Computed values

1. W2MoO9 in Cmmm, +3% uniaxial strain along [001], other dimensions held: PBE (remark: doubtful: the gap is so narrow that the bands may be inverted) electron effective mass 0.23 electron masses